formula & space group & system & theory & remark & r2SCAN E_act for H2O_ads dissociation [eV] & r2SCAN transition-state energy for H2O dissociation [eV] \\
\hline
LaNi2Si (lanthanum nickel silicide) & Cmcm & (131) face & r2SCAN meta-GGA & on (131), O next to La, H to La and Ni & 0.19 & -0.661 \\
Zr2InN (zirconium indium nitride) & P6_3/mmc & (10-10) face & r2SCAN meta-GGA & on (10−10), O next to Zr, H to In and Zr & 0.41 & -0.432 \\